HISS run on NbPtSi [Pnma, #62], (0 1 0) facet, film 5.7 angstroms in thickness finished: work function φ = 4.63 eV
DFT (r2SCAN) run on LaYAgCu [F-43m], (110) surface, 12.7 Å film finished: work function φ = 2.97 eV
DFT-PBEsol run on Sc2FePt, (110)-oriented slab, thickness of about 11 Å, with substitution of the outermost Fe by Cu finished: work function φ = 3.83 eV
HISS run on BaNiAuP [P4/nmm, #129], (1 0 0) facet, film 5.8 angstroms in thickness (remark: doubtful) finished: work function φ = 3.10 eV
DFT (r2SCAN) run on RuB [Immm, #71], (1 0 0) facet, film 5.8 angstroms in thickness finished: work function φ = 4.64 eV
hybrid DFT (HSE06) run on Ta2Co3Sn [P63/mmc], (10-10) surface, 8.6 Å film finished: work function φ = 4.60 eV
DFT-PBEsol run on Zr2TiNbN4 [P4mm, #99], (1 1 0) facet, film 11.1 angstroms in thickness finished: work function φ = 2.66 eV
DFT (r2SCAN) run on Ti4Mo [P21/m, #11], (0 0 1) facet, film 8.0 angstroms in thickness finished: work function φ = 3.28 eV
DFT (r2SCAN) run on Ru2Ir3Co2 [C2/m, #12], (1 0 0) facet, film 4.3 angstroms in thickness finished: work function φ = 4.67 eV
DFT (LDA) run on Ni2TlSe2 [I4/mmm], (101) surface, 3.7 Å film finished: work function φ = 4.51 eV
DFT-PBEsol run on TiPt [P4/mmm, #123], (1 1 0) facet, film 17.7 angstroms in thickness finished: work function φ = 4.40 eV
DFT (r2SCAN) run on Ba3Al2GeSi, (100)-oriented slab, approximately 11 Å thick, indexed in the ordered unit cell, with Zn on the outermost Al sites finished: work function φ = 2.69 eV
DFT (r2SCAN) run on NbWS2Te2, neutral W-site vacancy (VW) in a sheet, supercell size: 36 atoms (remark: doubtful) finished: work function φ = 5.11 eV
DFT (r2SCAN) run on In2Te [C2/m, #12], (1 0 0) facet, film 12.5 angstroms in thickness finished: work function φ = 4.06 eV
DFT (r2SCAN) run on ScPdAuZn [F-43m, #216], (1 1 0) facet, film 6.8 angstroms in thickness finished: work function φ = 4.05 eV
DFT (LDA) run on Sc2NiAl4Ge2 [I4/mmm, #139], (0 0 1) facet, film 9.3 angstroms in thickness finished: work function φ = 3.20 eV